Relaxed structures from a DFT study of B on As's site in Al4Sb3As (P-43m)

They can include metastable forms and reference structures, such as a clean host or a free molecule. Learned potentials proposed many of the starting structures, and made any amorphous part.

A periodic cell (Al24As5BSb18, charge -2), relaxed in HSE06:
48
Lattice="-6.0351 -6.0351 6.0351 -6.0351 6.0351 6.0351 -6.0351 0 -12.0703" pbc="T T T"
Sb -8.995 -0.042 -9.105
Al -7.517 1.484 -7.511
Sb -9.109 3.068 -6.086
Sb -9.111 -3.065 -6.004
As -6.046 0.007 -6.043
Al -10.853 -4.802 -4.817
Al -7.511 -1.471 -4.611
Al -4.565 1.43 -4.568
Al -10.624 1.484 -4.591
Sb -12.04 -3.065 -3.08
Sb -12.117 3.07 -3.074
Sb -6.031 -3.01 -3.021
Sb -9.053 0.007 -3.023
Sb -2.959 0.042 -2.969
Al -10.64 -1.473 -1.484
Al -13.555 1.485 -1.495
Al -10.626 4.585 -1.489
Al -4.54 -1.454 -1.45
Al -7.472 1.443 -1.44
Sb -9.051 -3.014 -0.005
As -12.09 0.003 -0.031
As -6.011 0.003 0.021
Sb -9.051 3.03 -0.006
Al -13.56 -1.453 1.439
Al -10.628 1.443 1.431
Al -7.459 -1.473 1.473
Al -4.547 1.486 1.486
Al -7.476 4.584 1.478
Sb -12.071 -3.01 3.009
Sb -15.141 0.043 2.959
Sb -9.048 0.005 3.012
Sb -6.061 -3.065 3.07
Sb -5.986 3.071 3.065
Al -10.59 -1.472 4.6
Al -4.557 -1.453 4.557
Al -13.535 1.43 4.558
Al -7.478 1.484 4.581
Al -7.248 -4.801 4.808
B -6.033 -6.025 6.031
Sb -8.99 -3.065 5.995
As -12.056 0.007 6.032
As -6.034 -0.001 6.03
Sb -8.992 3.069 6.076
Al -7.249 4.819 7.251
Al -7.509 -1.453 7.503
Al -10.584 1.484 7.5
Sb -9.108 -0.042 9.094
Al -10.851 -1.216 10.845

A periodic cell (Al24As5BSb18, charge +2), relaxed in HSE06 with forces of up to 0.10 eV/Å left:
48
Lattice="-6.0351 -6.0351 6.0351 -6.0351 6.0351 6.0351 -6.0351 0 -12.0703" pbc="T T T"
Al -7.269 -1.117 -10.798
Al -7.509 1.469 -7.475
Sb -9.143 3.06 -6.108
Sb -9.065 -3.103 -6.024
As -6.078 -0.003 -6.024
Al -10.848 -4.809 -4.818
Al -7.517 -1.46 -4.583
Al -4.607 1.427 -4.575
Al -10.637 1.466 -4.609
Sb -12.051 -3.126 -3.089
Sb -12.103 3.078 -3.089
Sb -6.01 -3.006 -3.001
Sb -9.062 0.015 -3.025
Sb -2.974 0.041 -2.959
Sb -6.056 3.019 -3.035
Al -10.617 -1.472 -1.482
Al -13.502 1.454 -1.497
Al -10.654 4.657 -1.467
Al -4.586 -1.414 -1.389
Al -7.487 1.456 -1.439
Sb -9.063 -3.08 -0.012
As -12.049 0.002 -0.048
As -6.059 0.002 0.04
Sb -9.05 3.056 0.001
Al -13.516 -1.419 1.387
Al -10.622 1.458 1.434
Al -7.501 -1.471 1.468
Al -4.602 1.456 1.483
Al -7.426 4.655 1.466
Sb -15.121 0.043 2.936
Sb -6.059 -3.118 3.05
Sb -3.004 -0.051 3.002
Sb -9.046 0.018 3.019
Sb -5.985 3.064 3.08
Al -10.589 -1.461 4.577
Al -4.617 -1.479 4.59
Al -13.5 1.43 4.568
Al -7.469 1.47 4.606
Al -7.261 -4.804 4.818
Sb -9.035 -3.119 5.999
As -12.017 0.006 6.012
As -6.037 -0.021 6.031
Sb -8.941 3.088 6.103
Al -7.475 -1.474 7.47
Al -10.585 1.471 7.473
Sb -9.058 -0.043 9.054
Al -10.807 -1.142 10.802
B -12.056 0.002 12.046

A periodic cell (Al24As5BSb18, charge +3, net moment 1 μB), relaxed in HSE06:
48
Lattice="-6.0351 -6.0351 6.0351 -6.0351 6.0351 6.0351 -6.0351 0 -12.0703" pbc="T T T"
Al -7.269 -1.109 -10.806
Sb -9.038 -0.051 -9.057
Al -7.48 1.458 -7.467
Sb -9.111 3.061 -6.098
Sb -9.081 -3.119 -6.016
As -6.073 -0.016 -6.025
Al -10.847 -4.822 -4.8
Al -7.519 -1.455 -4.587
Al -4.623 1.428 -4.595
Al -10.655 1.467 -4.619
Sb -12.04 -3.129 -3.087
Sb -12.104 3.087 -3.096
Sb -9.07 0.028 -3.035
Sb -2.998 0.028 -2.966
Sb -6.052 3.016 -3.033
Al -10.624 -1.463 -1.492
Al -13.493 1.452 -1.474
Al -10.65 4.654 -1.462
Al -4.625 -1.404 -1.374
Al -7.497 1.467 -1.439
Al -16.839 -1.148 -1.252
Sb -9.062 -3.071 -0.014
B -18.079 0 -0.022
As -12.03 0.01 -0.048
As -6.082 0.014 0.044
Sb -9.058 3.07 0.005
Al -13.482 -1.402 1.389
Al -10.611 1.459 1.438
Al -7.498 -1.465 1.476
Al -4.615 1.45 1.475
Al -7.416 4.654 1.451
Sb -15.112 0.033 2.936
Sb -9.039 0.025 3.029
Sb -12.046 3.028 3.023
Sb -6.076 -3.124 3.051
Sb -5.984 3.08 3.083
Al -10.588 -1.456 4.576
Al -4.625 -1.48 4.598
Al -13.495 1.431 4.572
Al -7.455 1.472 4.611
Al -7.258 -4.82 4.82
Sb -9.035 -3.141 5.988
As -12.021 0.003 6.003
As -6.038 -0.018 6.027
Sb -8.957 3.091 6.1
Al -7.455 -1.484 7.456
Al -10.614 1.463 7.468
Sb -9.048 -0.047 9.036

A periodic cell (Al24As5BSb18), relaxed in HSE06 with forces of up to 0.10 eV/Å left:
48
Lattice="-6.0351 -6.0351 6.0351 -6.0351 6.0351 6.0351 -6.0351 0 -12.0703" pbc="T T T"
Sb -8.989 -0.048 -9.1
Al -10.586 -1.442 -7.506
Al -7.498 1.478 -7.508
Sb -9.122 3.033 -6.097
Sb -9.105 -3.074 -6.005
As -6.044 0.007 -6.032
Al -10.868 -4.762 -4.838
Al -7.505 -1.456 -4.602
Al -4.557 1.443 -4.561
Al -10.632 1.46 -4.596
Sb -12.044 -3.072 -3.084
Sb -12.115 3.043 -3.071
Sb -9.05 0.004 -3.018
Sb -2.949 0.037 -2.952
Sb -6.047 3.014 -3.031
Al -10.64 -1.456 -1.482
Al -13.566 1.479 -1.493
Al -10.639 4.617 -1.484
Al -4.543 -1.433 -1.428
Al -7.466 1.442 -1.435
Sb -9.054 -3.018 -0.006
As -12.095 0.001 -0.042
As -6.009 -0.002 0.033
Sb -9.052 3.021 -0.004
Al -1.225 -1.197 1.225
Al -13.56 -1.432 1.42
Al -10.638 1.441 1.428
Al -7.462 -1.461 1.474
Al -4.537 1.476 1.479
Al -7.459 4.618 1.477
Sb -15.155 0.037 2.942
Sb -9.05 0.004 3.008
Sb -12.055 3.016 3.024
Sb -6.056 -3.072 3.069
Sb -5.987 3.038 3.06
Al -10.599 -1.454 4.59
Al -13.546 1.443 4.552
Al -7.47 1.46 4.591
Al -7.227 -4.76 4.826
Sb -8.995 -3.076 5.992
As -12.058 0.007 6.022
As -6.031 -0.021 6.028
B -6.035 6.021 6.029
Sb -8.977 3.038 6.088
Al -7.513 -1.437 7.493
Al -10.602 1.479 7.494
Sb -9.112 -0.047 9.087
Al -10.837 -1.197 10.838

A periodic cell (Al24As5BSb18, charge +1, net moment 1 μB), relaxed in DD-RSH-CAM with forces of up to 0.14 eV/Å left:
48
Lattice="-6.0351 -6.0351 6.0351 -6.0351 6.0351 6.0351 -6.0351 0 -12.0703" pbc="T T T"
Al -7.26 -1.146 -10.833
Sb -9.012 -0.045 -9.085
Al -7.477 1.464 -7.482
Sb -9.095 3.07 -6.098
Sb -9.092 -3.092 -6.016
As -6.044 -0.005 -6.032
Al -10.844 -4.826 -4.786
Al -7.5 -1.456 -4.596
Al -4.585 1.431 -4.569
Al -10.638 1.482 -4.609
Sb -12.034 -3.094 -3.091
Sb -12.106 3.088 -3.091
Sb -9.064 0.017 -3.037
Sb -2.976 0.03 -2.961
Sb -6.043 3.018 -3.026
Al -10.63 -1.468 -1.486
Al -13.511 1.462 -1.475
Al -10.628 4.615 -1.472
Al -4.596 -1.419 -1.425
Al -7.484 1.446 -1.441
Sb -9.059 -3.036 -0.003
As -12.056 0.002 -0.038
As -6.052 -0.001 0.033
Sb -9.051 3.036 -0.003
Al -13.515 -1.423 1.422
Al -10.62 1.448 1.434
Al -7.485 -1.468 1.479
Al -4.597 1.462 1.469
Al -7.465 4.616 1.465
Sb -15.121 0.035 2.955
Sb -9.045 0.018 3.032
Sb -12.061 3.015 3.023
Sb -6.069 -3.091 3.075
Sb -5.988 3.077 3.063
Al -10.601 -1.459 4.597
Al -4.604 -1.46 4.587
Al -13.525 1.436 4.567
Al -7.461 1.481 4.598
Al -7.28 -4.824 4.805
Sb -9.009 -3.103 5.998
As -12.058 0.002 6.018
As -6.032 0.004 6.028
Sb -8.983 3.082 6.086
Al -7.466 -1.467 7.466
Al -10.634 1.468 7.478
Sb -9.071 -0.039 9.048
Al -10.831 -1.189 10.821
B -12.043 0.01 12.041

A periodic cell (Al24As5BSb18, net moment 2 μB), relaxed in DD-RSH-CAM with forces of up to 0.11 eV/Å left:
48
Lattice="-6.0351 -6.0351 6.0351 -6.0351 6.0351 6.0351 -6.0351 0 -12.0703" pbc="T T T"
Al -7.26 -1.15 -10.812
Sb -9.011 -0.055 -9.089
Al -7.502 1.465 -7.479
Sb -9.117 3.051 -6.093
Sb -9.095 -3.072 -6.018
As -6.045 0.003 -6.027
Al -10.852 -4.834 -4.78
Al -7.505 -1.469 -4.591
Al -10.635 1.478 -4.593
Al -4.575 1.453 -4.569
Sb -12.049 -3.106 -3.095
Sb -12.098 3.096 -3.072
Sb -9.068 -0.001 -3.032
Sb -2.973 0.038 -2.999
Sb -6.049 3.024 -3.027
Al -10.642 -1.48 -1.486
Al -13.543 1.474 -1.492
Al -10.617 4.625 -1.465
Al -4.553 -1.422 -1.449
Al -7.478 1.435 -1.446
Al -16.833 -1.205 -1.268
Sb -9.057 -3.019 -0.01
As -12.085 -0.001 -0.041
As -6.027 -0.009 0.021
Sb -9.042 3.025 -0.002
Al -13.549 -1.441 1.423
Al -10.626 1.436 1.429
Al -7.484 -1.469 1.471
Al -4.57 1.464 1.465
Al -7.453 4.62 1.466
Sb -15.113 0.045 2.963
Sb -9.041 0.012 3.03
Sb -12.051 3.02 3.02
Sb -6.062 -3.076 3.073
Sb -5.984 3.058 3.055
Al -10.599 -1.469 4.598
Al -4.613 -1.46 4.602
Al -13.52 1.45 4.569
Al -7.471 1.488 4.601
Al -7.307 -4.816 4.794
Sb -9.004 -3.095 5.988
As -12.033 0.022 6.033
As -6.054 -0.002 6.051
Sb -8.976 3.104 6.072
Al -7.515 -1.486 7.484
Al -10.576 1.496 7.506
Sb -9.073 -0.039 9.068
B -12.046 0.001 12.012

A periodic cell (Al24As5BSb18, charge -1, net moment 1 μB), relaxed in DD-RSH-CAM with forces of up to 0.11 eV/Å left:
48
Lattice="-6.0351 -6.0351 6.0351 -6.0351 6.0351 6.0351 -6.0351 0 -12.0703" pbc="T T T"
Sb -8.99 -0.048 -9.103
Al -10.59 -1.448 -7.508
Al -7.507 1.479 -7.509
Sb -9.117 3.05 -6.093
Sb -9.108 -3.069 -6.003
As -6.044 0.008 -6.037
Al -10.861 -4.78 -4.828
Al -7.506 -1.463 -4.607
Al -4.561 1.436 -4.565
Al -10.63 1.47 -4.594
Sb -12.041 -3.069 -3.083
Sb -12.117 3.056 -3.073
Sb -9.051 0.005 -3.02
Sb -2.952 0.041 -2.959
Al -10.641 -1.464 -1.483
Al -13.562 1.48 -1.493
Al -10.633 4.602 -1.486
Al -4.541 -1.443 -1.437
Al -7.467 1.441 -1.437
Sb -9.052 -3.015 -0.006
As -12.093 0.002 -0.038
As -6.009 0.001 0.027
Sb -9.051 3.026 -0.005
Al -1.219 -1.207 1.22
Al -13.561 -1.442 1.427
Al -10.635 1.441 1.428
Al -7.46 -1.466 1.473
Al -4.54 1.48 1.483
Al -7.467 4.603 1.477
Sb -15.15 0.042 2.948
Sb -12.077 -3.015 3.005
Sb -9.05 0.005 3.009
Sb -12.06 3.021 3.02
Sb -6.06 -3.068 3.071
Sb -5.985 3.054 3.063
Al -10.596 -1.463 4.596
Al -13.54 1.436 4.555
Al -7.474 1.47 4.586
Al -7.238 -4.78 4.817
B -6.033 -6.033 6.03
Sb -8.992 -3.071 5.992
As -12.057 0.008 6.026
As -6.033 -0.011 6.029
Sb -8.984 3.053 6.084
Al -7.51 -1.445 7.497
Al -10.594 1.481 7.498
Sb -9.111 -0.048 9.091
Al -10.846 -1.206 10.842

A periodic cell (Al24As5BSb18, charge -2), relaxed in DD-RSH-CAM:
48
Lattice="-6.0351 -6.0351 6.0351 -6.0351 6.0351 6.0351 -6.0351 0 -12.0703" pbc="T T T"
Sb -8.99 -0.056 -9.109
Al -10.593 -1.453 -7.51
Al -7.518 1.484 -7.515
As -6.047 0.009 -6.052
Sb -9.116 3.071 -6.098
Sb -9.117 -3.067 -5.994
Al -10.858 -4.801 -4.819
Al -7.507 -1.469 -4.616
Al -4.568 1.426 -4.571
Al -10.627 1.487 -4.592
Sb -12.032 -3.067 -3.082
Sb -12.13 3.072 -3.078
Sb -6.031 -3.008 -3.018
Sb -9.054 0.006 -3.025
Sb -2.951 0.054 -2.966
Al -10.643 -1.469 -1.479
Al -13.561 1.485 -1.494
Al -10.626 4.583 -1.491
Al -4.534 -1.451 -1.448
Al -7.47 1.441 -1.439
Sb -9.051 -3.016 -0.006
As -12.099 0.003 -0.031
As -6.005 0.003 0.021
Sb -9.051 3.029 -0.004
Al -13.566 -1.454 1.438
Al -10.632 1.441 1.429
Al -7.457 -1.471 1.47
Al -4.541 1.484 1.484
Al -7.473 4.585 1.481
Sb -12.07 -3.009 3.008
Sb -9.047 0.006 3.012
Sb -15.15 0.052 2.953
Sb -6.069 -3.067 3.073
Sb -5.974 3.073 3.066
Al -10.592 -1.469 4.605
Al -13.534 1.426 4.559
Al -7.474 1.487 4.582
Al -7.243 -4.801 4.81
Al -4.82 4.819 4.813
B -6.034 -6.025 6.031
Sb -8.984 -3.068 5.986
As -12.055 0.009 6.039
As -6.034 -0.001 6.03
Sb -8.988 3.07 6.087
Al -7.247 4.818 7.247
Al -7.507 -1.454 7.502
Al -10.583 1.483 7.506
Sb -9.112 -0.057 9.099

A periodic cell (Al24As5BSb18, charge +2), relaxed in DD-RSH-CAM:
48
Lattice="-6.0351 -6.0351 6.0351 -6.0351 6.0351 6.0351 -6.0351 0 -12.0703" pbc="T T T"
Al -7.268 -1.116 -10.799
Al -7.507 1.468 -7.474
Sb -9.144 3.061 -6.11
Sb -9.066 -3.104 -6.022
As -6.078 -0.003 -6.025
Al -10.85 -4.807 -4.82
Al -7.515 -1.459 -4.585
Al -4.609 1.424 -4.575
Al -10.638 1.466 -4.609
Sb -12.048 -3.126 -3.088
Sb -12.107 3.077 -3.091
Sb -6.01 -3.007 -3.001
Sb -9.06 0.016 -3.025
Sb -2.971 0.043 -2.956
Sb -6.056 3.019 -3.035
Al -10.617 -1.471 -1.481
Al -13.501 1.453 -1.497
Al -10.657 4.656 -1.468
Al -4.587 -1.413 -1.387
Al -7.487 1.457 -1.437
Sb -9.063 -3.083 -0.011
As -12.049 0.003 -0.049
As -6.059 0.003 0.04
Sb -9.051 3.058 0.001
Al -13.515 -1.419 1.386
Al -10.623 1.458 1.432
Al -7.499 -1.47 1.467
Al -4.603 1.456 1.483
Al -7.424 4.654 1.467
Sb -15.124 0.045 2.934
Sb -6.062 -3.118 3.049
Sb -3.004 -0.052 3.003
Sb -9.047 0.018 3.019
Sb -5.982 3.064 3.082
Al -10.59 -1.46 4.578
Al -4.618 -1.479 4.59
Al -13.498 1.427 4.568
Al -7.468 1.47 4.606
Al -7.258 -4.802 4.819
Sb -9.034 -3.12 5.998
As -12.018 0.004 6.013
As -6.037 -0.02 6.031
Sb -8.941 3.087 6.106
Al -7.472 -1.473 7.468
Al -10.587 1.47 7.471
Sb -9.059 -0.045 9.053
Al -10.808 -1.141 10.802
B -12.056 0.002 12.046

A periodic cell (Al24As5BSb18, charge +3, net moment 1 μB), relaxed in DD-RSH-CAM:
48
Lattice="-6.0351 -6.0351 6.0351 -6.0351 6.0351 6.0351 -6.0351 0 -12.0703" pbc="T T T"
Al -7.267 -1.108 -10.807
Sb -9.04 -0.052 -9.06
Al -7.48 1.458 -7.467
Sb -9.114 3.062 -6.101
Sb -9.082 -3.119 -6.016
As -6.073 -0.015 -6.026
Al -10.846 -4.823 -4.802
Al -7.517 -1.454 -4.588
Al -4.623 1.426 -4.593
Al -10.655 1.469 -4.619
Sb -12.038 -3.129 -3.089
Sb -12.106 3.089 -3.094
Sb -9.07 0.027 -3.035
Sb -2.996 0.03 -2.964
Sb -6.052 3.016 -3.032
Al -10.625 -1.463 -1.49
Al -13.492 1.451 -1.473
Al -10.65 4.655 -1.461
Al -4.624 -1.402 -1.377
Al -7.495 1.465 -1.438
Al -16.839 -1.148 -1.254
Sb -9.062 -3.072 -0.013
B -18.079 0 -0.024
As -12.031 0.009 -0.048
As -6.081 0.012 0.042
Sb -9.057 3.067 0.004
Al -13.484 -1.404 1.388
Al -10.613 1.458 1.435
Al -7.496 -1.463 1.475
Al -4.617 1.45 1.473
Al -7.418 4.654 1.453
Sb -15.113 0.034 2.937
Sb -9.039 0.026 3.029
Sb -12.046 3.026 3.024
Sb -6.077 -3.124 3.052
Sb -5.982 3.08 3.083
Al -10.589 -1.455 4.579
Al -4.626 -1.478 4.6
Al -13.493 1.428 4.573
Al -7.454 1.474 4.613
Al -7.259 -4.821 4.819
Sb -9.033 -3.141 5.989
As -12.022 0.002 6.005
As -6.038 -0.016 6.028
Sb -8.958 3.091 6.101
Al -7.454 -1.482 7.455
Al -10.615 1.463 7.467
Sb -9.048 -0.048 9.037

A periodic cell (Al24As5BSb18), relaxed in DD-RSH-CAM with forces of up to 0.10 eV/Å left:
48
Lattice="-6.0351 -6.0351 6.0351 -6.0351 6.0351 6.0351 -6.0351 0 -12.0703" pbc="T T T"
Sb -8.988 -0.05 -9.101
Al -10.587 -1.442 -7.505
Al -7.497 1.478 -7.507
Sb -9.122 3.033 -6.099
Sb -9.106 -3.075 -6.003
As -6.043 0.007 -6.033
Al -10.869 -4.764 -4.838
Al -7.503 -1.455 -4.603
Al -4.558 1.442 -4.562
Al -10.633 1.46 -4.597
Sb -12.041 -3.072 -3.085
Sb -12.117 3.043 -3.072
Sb -9.05 0.004 -3.018
Sb -2.948 0.04 -2.952
Sb -6.047 3.014 -3.031
Al -10.641 -1.454 -1.481
Al -13.566 1.479 -1.491
Al -10.639 4.617 -1.484
Al -4.542 -1.432 -1.428
Al -7.465 1.441 -1.434
Sb -9.054 -3.018 -0.006
As -12.096 0.001 -0.042
As -6.008 -0.002 0.032
Sb -9.052 3.022 -0.004
Al -1.224 -1.197 1.225
Al -13.56 -1.431 1.42
Al -10.639 1.44 1.427
Al -7.462 -1.459 1.472
Al -4.537 1.475 1.478
Al -7.459 4.619 1.478
Sb -15.156 0.04 2.942
Sb -9.05 0.005 3.008
Sb -12.055 3.016 3.025
Sb -6.057 -3.073 3.07
Sb -5.984 3.038 3.06
Al -10.6 -1.453 4.591
Al -13.546 1.442 4.553
Al -7.469 1.46 4.591
Al -7.227 -4.762 4.827
Sb -8.994 -3.077 5.99
As -12.058 0.007 6.023
As -6.031 -0.02 6.028
B -6.035 6.021 6.029
Sb -8.977 3.038 6.09
Al -7.512 -1.436 7.492
Al -10.604 1.478 7.493
Sb -9.113 -0.049 9.088
Al -10.838 -1.197 10.838
